First-principles data

According to r2SCAN+rVV10, one NH3 molecule in amorphous C₉₆H₅₄ (a-C:H, [H] = 36 at.%) (at one cell's bottleneck, in a ring of 21 C atoms, centred 1.25 Å from the nearest atom of the undisturbed glass, closest contact H to H 1.65 Å, at the transition state) (remark: the glass is a bond-switching model; for the intact gas, which may also react with the glass) has a maximum guest harmonic frequency in the frozen-host approximation of 3670 cm⁻¹, a 2nd highest harmonic normal-mode frequency of the gas species with the glass network fixed of 3560 cm⁻¹, a 3rd highest harmonic frequency of the guest (host atoms fixed) of 3460 cm⁻¹, a 4th highest harmonic normal-mode frequency of the gas species with the glass network fixed of 1650 cm⁻¹, a 5th highest harmonic normal-mode frequency of the gas species with the glass network fixed of 1620 cm⁻¹ and a 6th highest harmonic normal-mode frequency of the gas species with the glass network fixed of 1020 cm⁻¹.
According to HSE06-D3(BJ)//r2SCAN+rVV10, the reaction O-H* + Ru(cymene)(chd) → O-Ru(chd)(cymene·H)* (Ru(cymene)(chd) = (1,3-cyclohexadiene)(p-cymene)ruthenium) on a-Al₂O₃ (7.2 OH/nm²) (1.11 nm² surface unit cell) (remark: r2SCAN+rVV10 missed its lab check on barriers; a lower path may exist; an approximate top, which may be no true saddle; crowded by its periodic images; one patch of a glass that a learned potential made; the slab has a lower form) has a ΔE_TS (vs. separated reactants) of 0.90 eV.
According to ωB97M-V//ωB97X-D3(BJ), the gas-phase dissociation P(NH2)3⁺ → P(NH2)2⁺ + NH2 (remark: not checked against measurements) has a ΔE_diss(0 K) of 1.93 eV.
According to rev-vdW-DF2, surface decomposition of Ru(C₂H₅)Cl₃* to Ru(C₂H₄)Cl₃* + H* on the Al termination of RuAl(100) has a TS C···H distance (bond cleavage) of 1.54 Å, a ν‡ (magnitude of the imaginary frequency, fixed slab) of 1399 cm⁻¹, a net QTAIM charge on the adsorbate in the transition state of -3.20 e and a ΔE_ZPE‡ for the forward reaction of -0.19 eV.
According to r2SCAN ΔSCF on r2SCAN+rVV10 geometries, a surface Ti atom (bonded to 5 N, and to O of the adsorbate; 0.5 Å above the adsorbate-free surface's top heavy atom) beside the adsorbed product of the step RuO4 → RuO3* + O* on TiN(100) (clean surface) (adsorbed at an areal density of 0.86/nm²) (remark: its lab check passed, but had no case like this; may be in another magnetic state; the product may have lower forms; may include a change of magnetic state) has a binding energy offset of the titanium 2p3/2 photoemission peak from the substrate's own peak of -0.11 eV and a core-hole screening contribution to the Ti 2p3/2 BE shift relative to the substrate signal of 0.62 eV.
At the HSE06 on r2SCAN+rVV10 geometries level, a vacancy of Pb at the 180° domain wall on (100) in tetragonal PbTiO3 (with a and b clamped to SrTiO3, charge -2, defect at (0, 0, 0) of the non-polar parent's cell, one defect per 65 Å² of wall, wall moving held flat) (remark: not checked against measurements; uncorrected for its images' field, which can attract the wall; may not be converged with the cell's length) shows a ΔE‡ of the domain-wall step through the defect, easier direction of 0.310 eV, an energy barrier for the DW to step through the point defect, hard direction of motion of 0.448 eV, an overall activation energy for the domain wall to cross the defect, easier direction of 0.617 eV and an overall energy barrier for the domain wall to pass the defect, harder direction of 0.617 eV.
According to optB88-vdW//rev-vdW-DF2, CH₃NCH₂* → CH₃NCH* + H* on Al/Ir-terminated IrAl(110) (remark: the same calculation in rev-vdW-DF2 missed its lab check; the saddle has no imaginary mode on a rigid slab) has an energy barrier for the surface reaction from the adsorbed initial state of 0.61 eV and an apparent activation energy relative to the gas-phase reactant of -1.00 eV.
At the RPBE on rescaled rev-vdW-DF2 geometries level, substitutional B at the Zr site 1.1 Å below the Si-terminated ZrSi₂(021) surface (axes c < a < b, B relaxes off the site) (remark: the same calculation in rev-vdW-DF2 missed its lab check on pure metals; metastable, as a structure with a displaced host atom lies over 1 eV lower) shows a formation energy of substitutional B at the Zr site relative to BH₃(g) − 3/2 H₂(g) and Zr(s) of 3.58 eV.
At the r2SCAN+rVV10 level, one H2O molecule in non-crystalline Sc₂O₃ (most stable site in a single supercell, center 1.94 Å from the nearest unperturbed host atom, shortest guest–host distance d(H–O) = 1.26 Å, static) (remark: a learned potential made the glass; bonds of the glass change; for the intact gas, which may also react with the glass) shows a net Bader charge on the molecule of -0.09 e, a largest bond distance within the molecule of 1.121 Å, a largest atomic displacement u_max (glass atoms only) of 0.83 Å and a glass strain energy of 1.36 eV.
At the DFT-r2SCAN level, Hf-site Si in monoclinic HfO₂ (charge state 0) (remark: such values missed their lab check) shows an initial-state O 1s core-level binding-energy shift relative to the perfect crystal (single atom 3.4 Å from the defect center, lower value of the 2 inequivalent sites at that distance) of 0.03 eV, an O 1s BE shift vs. defect-free bulk in the initial-state approximation (single atom 3.4 Å from the defect centre, higher-valued of 2 environments at this distance) of 0.10 eV and a ΔE_B(O 1s) w.r.t. perfect bulk (initial-state approx., 1 atom, 3.5 Å from defect center) of 0.04 eV.
According to LAK + Boltzmann transport with a constant relaxation time, Heusler Cu₂TiAl (r2SCAN-optimized geometry) (remark: the same calculation in r2SCAN missed its lab check on Hall coefficients for a constant mean free path) has an initial slope dρ_H/dB of the ordinary Hall resistivity at 295 K (negative if electron-like) of -2.05 ×10⁻¹⁰ m³/C.
According to G0W0 from r2SCAN + r2SCAN relaxation energies, a F interstitial in C (Fd-3m) (remark: a lower state may be missing; the host's gap may be too narrow; not converged with the cell's size; not checked against measurements) has a donor level (+/0) above E_v of 3.85 eV.